{"formula": "a-Al2O3 with Mo(110) top and bottom electrodes", "case": "mean line of the regular O atoms 3 to 5.5 Å from the metal in the amorphous Al2O3 in a stack", "xc": "PBEsol on r2SCAN geometries", "remark": "one small model of the interface; the stack has a lower, rebuilt form", "site-to-site standard deviation of the initial-state O 1s binding energy shift [eV]": 0.42}
{"formula": "amorphous SiO2 with a monoclinic ZrO2(001) overlayer", "case": "mean line of the regular O atoms inside the monoclinic ZrO2 in a stack", "xc": "PBEsol on HSE06 geometries", "remark": "one small model of the interface", "site-to-site standard deviation of the initial-state O 1s binding energy shift [eV]": 0.19}
{"formula": "ZrO2-on-SiO2 dielectric stack on the (001) surface of silicon", "case": "mean line of the regular O atoms inside the amorphous SiO2 on the channel's upper face in a stack", "xc": "PBEsol on HSE06 geometries", "remark": "one small model of the interface", "site-to-site standard deviation of the initial-state O 1s binding energy shift [eV]": 0.15}
{"formula": "HfO2/InAs(001) stack (In-terminated substrate)", "case": "mean line of the regular O atoms inside the amorphous HfO2 in a stack", "xc": "PBEsol on HSE06 geometries", "remark": "one small model of the interface", "site-to-site standard deviation of the initial-state O 1s binding energy shift [eV]": 0.28}
{"formula": "InGaZnO4 (amorphous, low density, 5.24 g/cm³)", "case": "96 O atoms, quenched, defect-free, sample ID 8", "xc": "r²SCAN", "remark": "not checked against measurements; a learned potential made the glass", "standard deviation of per-atom O 1s binding-energy shifts in the initial-state approximation [eV]": 0.33, "minimum initial-state O 1s binding energy shift relative to the mean [eV]": -0.94, "initial-state E_B,max − ⟨E_B⟩ for the O 1s level of these atoms [eV]": 0.76}
{"formula": "a-Hf0.5Zr0.5O2-coated a-SiO2", "case": "mean line of the regular O atoms inside the amorphous Hf0.5Zr0.5O2 in a stack", "xc": "PBEsol on HSE06 geometries", "remark": "one small model of the interface", "site-to-site standard deviation of the initial-state O 1s binding energy shift [eV]": 0.25}
{"formula": "amorphous 2:2:1 indium-gallium-zinc oxide", "case": "98 O atoms, quenched, defect-free, sample ID 4", "xc": "r²SCAN", "remark": "not checked against measurements; a learned potential made the glass", "standard deviation of per-atom O 1s binding-energy shifts in the initial-state approximation [eV]": 0.34, "minimum initial-state O 1s binding energy shift relative to the mean [eV]": -0.80, "initial-state E_B,max − ⟨E_B⟩ for the O 1s level of these atoms [eV]": 0.83}
{"formula": "amorphous-phase Ga2O3", "case": "108 O atoms, quenched, defect-free, sample ID 2", "xc": "r²SCAN", "remark": "not checked against measurements; a learned potential made the glass", "standard deviation of per-atom O 1s binding-energy shifts in the initial-state approximation [eV]": 0.37, "minimum initial-state O 1s binding energy shift relative to the mean [eV]": -1.08, "initial-state E_B,max − ⟨E_B⟩ for the O 1s level of these atoms [eV]": 0.86}
{"formula": "model 2 of an amorphous HfO2 film on amorphous SiO2", "case": "mean line of the regular O atoms inside the amorphous SiO2 in a stack", "xc": "PBEsol on HSE06 geometries", "remark": "one small model of the interface", "site-to-site standard deviation of the initial-state O 1s binding energy shift [eV]": 0.15}
{"formula": "SiO2 on Si3N4 (model 2)", "case": "mean line of the regular O atoms inside the amorphous SiO2 in a stack", "xc": "PBEsol on HSE06 geometries", "remark": "one small model of the interface", "site-to-site standard deviation of the initial-state O 1s binding energy shift [eV]": 0.17}
{"formula": "a-SiO2 between two Ru(0001) contacts (1.1 extra O/nm²)", "case": "mean line of the regular O atoms 3 to 5.5 Å from the metal in the amorphous SiO2 in a stack", "xc": "PBEsol on r2SCAN geometries", "remark": "one small model of the interface", "site-to-site standard deviation of the initial-state O 1s binding energy shift [eV]": 0.19}
{"formula": "amorphous 1:1:2 indium-gallium-zinc oxide", "case": "90 O atoms, quenched, defect-free, sample ID 4", "xc": "r²SCAN", "remark": "not checked against measurements; a learned potential made the glass", "standard deviation of per-atom O 1s binding-energy shifts in the initial-state approximation [eV]": 0.33, "minimum initial-state O 1s binding energy shift relative to the mean [eV]": -0.60, "initial-state E_B,max − ⟨E_B⟩ for the O 1s level of these atoms [eV]": 0.80}
{"formula": "a-Al2O3-coated a-Si3N4", "case": "mean line of the regular O atoms inside the amorphous Al2O3 in a stack", "xc": "PBEsol on HSE06 geometries", "remark": "one small model of the interface", "site-to-site standard deviation of the initial-state O 1s binding energy shift [eV]": 0.34}
{"formula": "amorphous Al2O3 sandwiched between TiN(001) electrodes", "case": "mean line of the regular O atoms 3 to 5.5 Å from the metal in the amorphous Al2O3 in a stack", "xc": "PBEsol on r2SCAN geometries", "remark": "one small model of the interface; the stack has a lower, rebuilt form", "site-to-site standard deviation of the initial-state O 1s binding energy shift [eV]": 0.36}
{"formula": "nitrided GeO2 on (001) germanium", "case": "mean line of the regular O atoms inside the amorphous GeO2 in a stack", "xc": "PBEsol on HSE06 geometries", "remark": "one small model of the interface", "site-to-site standard deviation of the initial-state O 1s binding energy shift [eV]": 0.16}
{"formula": "a-Ga-Zn-O (cation ratio Ga:Zn = 1:2)", "case": "84 O atoms, quenched, defect-free, sample ID 2", "xc": "r²SCAN", "remark": "not checked against measurements; a learned potential made the glass", "standard deviation of per-atom O 1s binding-energy shifts in the initial-state approximation [eV]": 0.39, "minimum initial-state O 1s binding energy shift relative to the mean [eV]": -0.89, "initial-state E_B,max − ⟨E_B⟩ for the O 1s level of these atoms [eV]": 0.90}
{"formula": "amorphous-SiO2/β-Ga2O3(-201) stack", "case": "mean line of the regular O atoms inside the β-Ga2O3 in a stack", "xc": "PBEsol on HSE06 geometries", "remark": "one small model of the interface", "site-to-site standard deviation of the initial-state O 1s binding energy shift [eV]": 0.23}
{"formula": "a-In-Ga-O (cation ratio In:Ga = 3:1)", "case": "108 O atoms, quenched, defect-free, sample ID 1", "xc": "r²SCAN", "remark": "not checked against measurements; a learned potential made the glass", "standard deviation of per-atom O 1s binding-energy shifts in the initial-state approximation [eV]": 0.36, "minimum initial-state O 1s binding energy shift relative to the mean [eV]": -0.89, "initial-state E_B,max − ⟨E_B⟩ for the O 1s level of these atoms [eV]": 1.24}
{"formula": "4H-SiC(11-20) with an overlayer of SiO2", "case": "mean line of the regular O atoms inside the amorphous SiO2 in a stack", "xc": "PBEsol on HSE06 geometries", "remark": "one small model of the interface", "site-to-site standard deviation of the initial-state O 1s binding energy shift [eV]": 0.13}
{"formula": "a-HfO2-coated a-InGaZn4O7", "case": "mean line of the regular O atoms inside the amorphous HfO2 in a stack", "xc": "PBEsol on HSE06 geometries", "remark": "one small model of the interface", "site-to-site standard deviation of the initial-state O 1s binding energy shift [eV]": 0.27}
{"formula": "amorphous 3:1:1 indium-gallium-zinc oxide", "case": "98 O atoms, quenched, defect-free, sample ID 3", "xc": "r²SCAN", "remark": "not checked against measurements; a learned potential made the glass", "standard deviation of per-atom O 1s binding-energy shifts in the initial-state approximation [eV]": 0.33, "minimum initial-state O 1s binding energy shift relative to the mean [eV]": -0.61, "initial-state E_B,max − ⟨E_B⟩ for the O 1s level of these atoms [eV]": 0.94}
{"formula": "amorphous 4:2:3 indium-gallium-zinc oxide", "case": "96 O atoms, quenched, defect-free, sample ID 2", "xc": "r²SCAN", "remark": "not checked against measurements; a learned potential made the glass", "standard deviation of per-atom O 1s binding-energy shifts in the initial-state approximation [eV]": 0.33, "minimum initial-state O 1s binding energy shift relative to the mean [eV]": -0.60, "initial-state E_B,max − ⟨E_B⟩ for the O 1s level of these atoms [eV]": 0.83}
{"formula": "amorphous In-Ga-Zn oxide (In:Ga:Zn = 2:3:1)", "case": "102 O atoms, defect-free, quenched sample 1", "xc": "r²SCAN", "remark": "not checked against measurements; a learned potential made the glass", "standard deviation of per-atom O 1s binding-energy shifts in the initial-state approximation [eV]": 0.42, "minimum initial-state O 1s binding energy shift relative to the mean [eV]": -1.03, "initial-state E_B,max − ⟨E_B⟩ for the O 1s level of these atoms [eV]": 1.22}
{"formula": "amorphous 1:3:2 indium-gallium-zinc oxide", "case": "96 O atoms, quenched, defect-free, sample ID 3", "xc": "r²SCAN", "remark": "not checked against measurements; a learned potential made the glass", "standard deviation of per-atom O 1s binding-energy shifts in the initial-state approximation [eV]": 0.34, "minimum initial-state O 1s binding energy shift relative to the mean [eV]": -0.83, "initial-state E_B,max − ⟨E_B⟩ for the O 1s level of these atoms [eV]": 0.83}
{"formula": "amorphous 10:1:1 indium-gallium-zinc oxide", "case": "105 O atoms, quenched, defect-free, sample ID 3", "xc": "r²SCAN", "remark": "not checked against measurements; a learned potential made the glass", "standard deviation of per-atom O 1s binding-energy shifts in the initial-state approximation [eV]": 0.31, "minimum initial-state O 1s binding energy shift relative to the mean [eV]": -0.81, "initial-state E_B,max − ⟨E_B⟩ for the O 1s level of these atoms [eV]": 1.23}
{"formula": "SiO2 on unstrained Si0.5Ge0.5(001)", "case": "mean line of the regular O atoms inside the amorphous SiO2 in a stack", "xc": "PBEsol on HSE06 geometries", "remark": "one small model of the interface; the alloy is an ordered stand-in", "site-to-site standard deviation of the initial-state O 1s binding energy shift [eV]": 0.12}
{"formula": "amorphous 2:1:2 indium-gallium-zinc oxide", "case": "91 O atoms, quenched, defect-free, sample ID 4", "xc": "r²SCAN", "remark": "not checked against measurements; a learned potential made the glass", "standard deviation of per-atom O 1s binding-energy shifts in the initial-state approximation [eV]": 0.34, "minimum initial-state O 1s binding energy shift relative to the mean [eV]": -0.77, "initial-state E_B,max − ⟨E_B⟩ for the O 1s level of these atoms [eV]": 0.84}
{"formula": "HfO2/GaN(0001)", "case": "mean line of the regular O atoms inside the amorphous HfO2 in a stack", "xc": "PBEsol on HSE06 geometries", "remark": "one small model of the interface", "site-to-site standard deviation of the initial-state O 1s binding energy shift [eV]": 0.27}